We ran HSE06 on r²SCAN geometries on an In atom (bonded to 6 O; 3.93 Å from the defect) at an O vacancy holding one H (charge +1; as H on metal; the missing O was bonded to 3 In; nearest metals In at 1.9 Å, In at 2.2 Å, In at 2.3 Å, Ga at 2.9 Å and Ga at 3.5 Å) in amorphous InGaZnO4 quenched at 3 K/ps (remark: such values missed their lab check, which had only other elements; a learned potential made the glass) and found that its ¹¹⁵In quadrupolar coupling constant C_Q is -143 MHz.